We ran BLYP on Pb substituting for Al in ZrNiCuAl [F-43m] (1 in 8) and found that its mean density of states in a window of roughly ±0.4 eV centred on EF is 0.424 states/eV per atom.
When neutral antisite Se on the Te sublattice (SeTe) in Sn₃TeSe₃ [P2₁/m] (28-atom supercell) is calculated with DFT (r2SCAN), the average outward relaxation of the first-neighbor shell around the defect is -0.034 Å and the largest displacement magnitude among host-lattice atoms is 0.104 Å.
When Sb substituting for Te (next to 3 Cu and 1 V) in Cu6TaVTe8 [P-4m2] (6.25% Sb) is calculated with DFT (r2SCAN), the cell parameter a is 8.389 Å, the lattice parameter c is 5.931 Å, the average of the 4 shortest interatomic distances from the doping site is 2.562 Å and the change in average atomic volume is -0.075 %.
When HfTiNiSi2 [Pmc21] is calculated with DFT (r2SCAN), the Hf–neighbour distance averaged over the 15 closest atoms is 2.929 Å.
We ran r²SCAN+rVV10 on Mn substituting for Cr (6-fold site) in Cr3AgO8 [P-1] (1 in 9) and found that its substitution energy is 0.96 eV.
We ran r²SCAN+SOC on a (001)-oriented surface of MgScPt [Pnma] (4.1 Å thick) (remark: doubtful) and found that its mean density of states in a window of roughly ±0.2 eV centred on EF is 0.554 states/eV per atom.
We ran hybrid DFT (HSE06) on a (110)-oriented surface of MoCu [P4/mmm] (3.6 Å thick) and found that its mean density of states in a window of roughly ±0.2 eV centred on EF is 0.378 states/eV per atom.
We ran DFT (r2SCAN) on neutral antisite Ga on the Al sublattice (GaAl) in Ga₂AlN₃ [C222₁] (48-atom supercell) and found that its average outward relaxation of the first-neighbor shell around the defect is 0.051 Å and its largest displacement magnitude among host-lattice atoms is 0.052 Å.
We ran PET-MAD-S 1.6 (machine-learned potential) on a neutral Al-on-Zn antisite in Ir2ZnAl [P4/mmm] (32-atom cell, from the pure elements) and found that its E_form is -1.83 eV.
When neutral antisite Cu on the Ag sublattice (CuAg) in AgCu₅ [P4/mmm] (54-atom supercell) is calculated with hybrid DFT (HSE06), the mean density of states in a window of roughly ±0.4 eV centred on EF is 0.229 states/eV per atom.
When the neutral N vacancy (VN) (site 4 of 6) in GaAl₅N₆ [P3m1] (48-atom supercell) is calculated with HSEsol, the theoretical energy of the lowest unoccupied state relative to the highest occupied state is 0.000 eV.
We ran hybrid DFT (HSE06) on the (001) surface of TbZn3 [Pnma] (4.9 Å film) and found that its E_vac − EF is 3.11 eV.
We ran MACE-MPA-0 (machine-learned potential) on Mo₃CrC₄ [Imm2] and found that its E_form is -0.03 eV per atom.
When the neutral As vacancy (VAs) (next to 1 Ga and 3 In) in In₆GaP₄As₃ [Cm] (42-atom supercell) is calculated with DFT (r2SCAN) (remark: doubtful: the moment doesn't fit the electron count, so bands are partly filled on this k-mesh), the theoretical width of the largest electronic gap close to EF is 0.412 eV and the theoretical energy of the lowest unoccupied state relative to the highest occupied state is 0.000 eV.
We ran MACE-MPA-0 (machine-learned potential) on the neutral Hg vacancy (VHg) (site 1 of 2) in Cd₂HgSeTe₂ [P3m1] (relative to the pure elements, supercell of 36 atoms) and found that its E_form is 0.99 eV.
When the (101) surface of CaWO4 [I41/a] (14.2 Å film) is calculated with DFT-PBEsol, the E_vac − E_CBM is 2.06 eV.
When a (101)-oriented surface of CuAl₂Se₄ [I4̄2m] (19.1 Å thick) is calculated with hybrid DFT (HSE06) (remark: doubtful: it includes the strain energy of another functional's geometry), the γ_surf is 0.59 J/m².
We ran rVV10 on neutral antisite Se on the Zr sublattice (SeZr) in Hf₂ZrSe₂Te₄ [P3m1] (36-atom supercell) and found that its mean density of states in a window of roughly ±0.4 eV centred on EF is 0.225 states/eV per atom.
We ran optB88-vdW+SOC on Np₂Se₅ [P4₂/nmc] and found that its mean density of states in a window of roughly ±0.4 eV centred on EF is 1.468 states/eV per atom, its max. atomic spin moment ms is 2.980 μ_B and its largest magnitude of the atomic orbital moment μL is 3.083 μ_B.
When Cr incorporated on the Bi sublattice (CrBi) in rhombohedral BiAlO₃ (on 1 of 8 sublattice sites) is calculated with DD-RSH-CAM, the theoretical width of the largest electronic gap close to EF is 4.628 eV, the theoretical energy of the lowest unoccupied state relative to the highest occupied state is 4.628 eV, the cell spin magnetic moment is 3 μ_B and the max. atomic spin moment ms is 3.027 μ_B.
We ran DFT-PBEsol on W5Cr [C2/m] and found that its E_form is 0.05 eV per atom.
We ran DFT (r2SCAN) on ZrTaTiWC₄ [Cm] and found that its transverse acoustic velocity vT in polycrystalline form is 4.468 km/s and its θD from the mean sound velocity is 660.0 K.
We ran DFT-PBEsol on the neutral Sb vacancy (VSb) (5-fold site) in LaIrRhSb₂ [P4/nmm] (relative to the pure elements, supercell of 30 atoms) and found that its E_form is 4.14 eV.
We ran hybrid DFT (HSE06) on a (110)-oriented surface of Mg₃BN₃ [P4/mmm] (6.5 Å thick) and found that its mean nearest-neighbor separation is 1.740 Å, its z_max − z_min of the slab's atomic positions is 4.489 Å and its minimum nearest-neighbour distance is 1.340 Å.